Calculations on tetragonal Pt4CuZn3 (I4/mmm, No. 139) with r2SCAN yield a N(EF) with SOC of 0.27 per eV per atom and an atomization energy per atom with SOC of 4.11 eV per atom.
With r²SCAN+U+rVV10, we obtain for tetragonal CuFeBr4 (I-4, No. 82) a Cu 3d PDOS per atom integrated over occupied states of 9.8, a barycentre of the filled part of the Cu 3d band referenced to the valence band edge Ev of -0.80 eV, a Fe 3d PDOS per atom integrated over occupied states of 6.0, a barycentre of the filled part of the Fe 3d band referenced to the valence band edge Ev of -6.14 eV, a Br 4p PDOS per atom integrated over occupied states of 5.5 and a barycentre of the filled part of the Br 4p band referenced to the valence band edge Ev of -2.89 eV.
Calculations on tetragonal VWMo2 (P4/mmm, No. 123) with r2SCAN yield a V 3d PDOS per atom integrated over occupied states of 3.8, a DOS-weighted average of E − EF over occupied V 3d states of -1.79 eV, a W 5d PDOS per atom integrated over occupied states of 4.8, a DOS-weighted average of E − EF over occupied W 5d states of -2.85 eV, a Mo 4d PDOS per atom integrated over occupied states of 5.3 and a DOS-weighted average of E − EF over occupied Mo 4d states of -2.54 eV.
With r²SCAN+rVV10, we obtain for hexagonal Rb3Ti3P7S25 (P63, No. 173) a magnitude of the Ti quadrupole coupling constant of 8.75 MHz and a frequency of the uppermost Ti NQR line of 1.83 MHz.
Calculations on orthorhombic Ag3Au8In2 (Cmmm, No. 65) with r2SCAN yield an average volume of silver atoms by Bader partitioning of 17.4 Å^3, an average volume of gold atoms by Bader partitioning of 21.5 Å^3 and an average volume of indium atoms by Bader partitioning of 18.3 Å^3.
Calculations on hexagonal Sc3RhZn3Ge2 (P-62m, No. 189) with r2SCAN yield a formation energy per atom of -0.74 eV per atom.
With r²SCAN+U, we obtain for monoclinic Ca2YWO6 (P21/c, No. 14) a size of the spin moment per tungsten atom with spin-orbit interaction included of 0.43 Bohr magnetons and a total spin magnetic moment with spin-orbit coupling of 0.97 μB per formula unit.
Calculations on hexagonal MgCu2Ga (P63/mmc, No. 194) with r2SCAN yield a Cu 3d PDOS per atom integrated over occupied states of 9.8, a DOS-weighted average of E − EF over occupied Cu 3d states of -3.41 eV, a Ga 4s PDOS per atom integrated over occupied states of 1.5, a DOS-weighted average of E − EF over occupied Ga 4s states of -6.62 eV, a Ga 4p PDOS per atom integrated over occupied states of 3.0 and a DOS-weighted average of E − EF over occupied Ga 4p states of -3.24 eV.